InGaAl2N4 [P-42m], neutral F interstitial, 32-atom cell by GGA-PBE → largest shift of a host atom 0.182 Å
tetragonal NbP(110) [I41md], 3.5 Å thick by WC → work function 4.34 eV
monoclinic Ga5P2As3 [Cm], Si on the Ga site (Si_Ga) (site 1 of 5), site fraction 1/15 by GGA-PBEsol (remark: doubtful) → net spin moment of the cell 0.408 μB, largest spin moment on one atom 0.027 μB
tetragonal Hg2Cd3Te5 [I-4m2] by GGA-PBEsol → lattice constant a 4.620 Å, lattice constant c 32.38 Å, density 6.615 g/cm³, mean distance to the nearest neighbour 2.819 Å, shortest distance between two atoms 2.816 Å
rhombohedral GaS [R-3m], nanosheet, 3-layer by r²SCAN+D3(BJ) → mean distance to the nearest neighbour 2.329 Å, height between the outermost atoms 20.09 Å, mean spacing of the layers 7.759 Å
hexagonal Bi2Li3Na3(11-20) [P-6m2], 10.4 Å thick by GGA-PBE → surface energy 0.28 J/m2
monoclinic Ti2GeSi3(100) [C2], 8.4 Å thick by vdW-DF-cx → work function 4.34 eV
rhombohedral Mo2WNb2(0001) [R-3m], 13.8 Å thick by GGA-PBEsol → surface energy 3.56 J/m2
orthorhombic Ta4LiNaK2O12 [Amm2] by GGA-PBEsol → density 6.799 g/cm³, mean distance to the nearest neighbour 2.063 Å, lattice constant a 7.917 Å, lattice constant b 7.923 Å, lattice constant c 7.973 Å, mean distance from Li to its 4 nearest neighbours 2.062 Å
cubic MoRe3O12 [Im-3m], neutral vacant Re site (Va_Re), 32-atom cell, μi = μi(pure element) by LDA (remark: doubtful) → formation energy 15.01 eV
trigonal Ga3InTeSe3 [P3m1], Sn on the In site (Sn_In), site fraction 1/4 by PBE+D3(BJ) → lattice constant a 3.915 Å, lattice constant c 16.27 Å, mean distance from the doped site to its 4 nearest neighbours 2.772 Å, change in volume per atom 0.157 %
tetragonal ZrHfO4 [P-4m2], neutral vacant Zr site (Va_Zr), 24 atoms/cell by WC → net spin moment of the cell 4 μB, largest spin moment on one atom 0.413 μB
tetragonal Hg4STe3 [I-42m], P on the S site (P_S), site fraction 1/4 by GGA-PBEsol → computed gap between filled and empty levels 0.000 eV
orthorhombic TiSi(100) [Cmmm], 5.5 Å thick by GGA-PBE → surface energy 1.63 J/m2
wurtzite BN, neutral H in an interstitial position (H_i), 36 atoms/cell by GGA-PBE → computed widest gap near the Fermi level 3.014 eV, computed gap between filled and empty levels 1.288 eV; vs experiment: undoped BN (hexagonal (α-BN), P63/mmc): band gap 6.0 eV (approximate)
tetragonal Ti2SrBaO6 [I4mm], N on the O site (N_O) (site 2 of 2), 16.7% N substitution by HSE (remark: doubtful) → computed widest gap near the Fermi level 0.333 eV; vs experiment: Ba0.5Sr0.5TiO3 (alloy, Pm-3m): optical gap 3.2 eV (film, spin-coated at 8000 rpm on Si(100), annealed 850 C, reflectance Tauc plot)